Computed values

1. Nb3Ni5Sb5 (C2, #5): SevenNet-l3i5 (machine-learned potential) lowest ω_opt(Γ) (< 0 if imaginary) 66.31 cm⁻¹
2. SrCaAuAg (F-43m, #216): PBEsol lowest ω_opt(Γ) (< 0 if imaginary) 50.09 cm⁻¹
3. Ba3In2Bi4 (C2/m, #12): PBEsol lowest ω_opt(Γ) (< 0 if imaginary) 20.96 cm⁻¹
4. Mn2AlSi (P4/mmm, #123): PBEsol lowest ω_opt(Γ) (< 0 if imaginary) 215.7 cm⁻¹
5. Fe3Co4 (I4/mmm): PBEsol lowest ω_opt(Γ) (< 0 if imaginary) 133.8 cm⁻¹
6. PtCu6 (R-3m, #166): PBEsol lowest ω_opt(Γ) (< 0 if imaginary) 91.65 cm⁻¹
7. Zn2WO4 (C2/c, #15): PBEsol lowest ω_opt(Γ) (< 0 if imaginary) 68.06 cm⁻¹
8. SrPtGa3 (Cmcm, #63): MACE-MPA-0 (machine-learned potential) lowest ω_opt(Γ) (< 0 if imaginary) 39.85 cm⁻¹
9. La2Sc2Bi2P (I4/mmm, #139): PET-MAD-S 1.6 (machine-learned potential) lowest ω_opt(Γ) (< 0 if imaginary) 49.50 cm⁻¹
10. Sr3CaZn2 (P4/mmm, #123): PET-OMat-S (machine-learned potential) lowest ω_opt(Γ) (< 0 if imaginary) 44.16 cm⁻¹
11. IrCo3Ni2 (P3m1): PET-OMat-S (machine-learned potential) lowest ω_opt(Γ) (< 0 if imaginary) 69.48 cm⁻¹
12. Cd4HgSSe4 (Imm2, #44): PBEsol lowest ω_opt(Γ) (< 0 if imaginary) 25.55 cm⁻¹
13. Co3Pt (I4/mmm, #139): MACE-MPA-0 (machine-learned potential) lowest ω_opt(Γ) (< 0 if imaginary) 94.29 cm⁻¹
14. Sc5SiTe4 (I4/m, #87): PBEsol lowest ω_opt(Γ) (< 0 if imaginary) 60.64 cm⁻¹
15. Ti4NiAl7 (Immm): MACE-MPA-0 (machine-learned potential) lowest ω_opt(Γ) (< 0 if imaginary) 102.4 cm⁻¹
16. Ti4Ta4W3 (C2/m, #12): EAM (force field) lowest ω_opt(Γ) (< 0 if imaginary) 41.16 cm⁻¹
17. LaPd2GaGe (P4/nmm, #129): PBEsol lowest ω_opt(Γ) (< 0 if imaginary) 64.65 cm⁻¹
18. Nb2CrFe3 (P63/mmc): r²SCAN (remark: doubtful) lowest ω_opt(Γ) (< 0 if imaginary) 113.3 cm⁻¹
19. Pd4NiAl5 (P4/mmm, #123): SevenNet-0 (machine-learned potential) lowest ω_opt(Γ) (< 0 if imaginary) 49.09 cm⁻¹
20. RuCo2Ni2 (C2/m, #12): SevenNet-l3i5 (machine-learned potential) lowest ω_opt(Γ) (< 0 if imaginary) 113.0 cm⁻¹
21. Ti3Ge (Cmcm, #63): PBEsol lowest ω_opt(Γ) (< 0 if imaginary) 133.2 cm⁻¹
22. Pd2CuAl3 (P-3m1, #164): EAM (force field) lowest ω_opt(Γ) (< 0 if imaginary) 43.61 cm⁻¹
23. GeBi2Se4 (R-3m): LDA lowest ω_opt(Γ) (< 0 if imaginary) 37.10 cm⁻¹
24. YScAsTe (R3m): SevenNet-0 (machine-learned potential) lowest ω_opt(Γ) (< 0 if imaginary) 90.04 cm⁻¹
25. Ti2Pt2Pd (P4/mbm, #127): MACE-MPA-0 (machine-learned potential) lowest ω_opt(Γ) (< 0 if imaginary) 60.42 cm⁻¹
26. Ba3Ag2Sn2 (C2/m, #12): PBEsol lowest ω_opt(Γ) (< 0 if imaginary) 49.07 cm⁻¹
27. Pd2AuZn6 (P-62m, #189): PET-OMAD-S (machine-learned potential) lowest ω_opt(Γ) (< 0 if imaginary) 16.16 cm⁻¹
28. Pb5SSe2Te2 (Imm2, #44): PBEsol lowest ω_opt(Γ) (< 0 if imaginary) -54.99 cm⁻¹
29. Sr2IrGe (Amm2, #38): PBEsol lowest ω_opt(Γ) (< 0 if imaginary) 60.61 cm⁻¹
30. YAgSi (Pnma, #62): PET-MAD-S 1.6 (machine-learned potential) lowest ω_opt(Γ) (< 0 if imaginary) 74.12 cm⁻¹
31. GaAlPSb (Cm, #8): PBEsol lowest ω_opt(Γ) (< 0 if imaginary) 41.17 cm⁻¹
32. TiNbSb (I4mm, #107): PET-MAD-S 1.6 (machine-learned potential) lowest ω_opt(Γ) (< 0 if imaginary) 171.8 cm⁻¹